compound	space group	system	functional	remark	result	measured
TiSnSe4	P3m1	chromium substituting for tin, on 1 of 4 sublattice sites	SevenNet-0 (machine-learned potential)	doubtful: it includes the strain energy of another functional's geometry	substitution energy -0.73 eV	-
beta-HgS	F-43m	(110) surface, 16.7 Å film	vdW-DF-cx	-	ionization energy 5.61 eV	HgS (phase not stated): ionisation energy 5.9 eV (photoelectric threshold)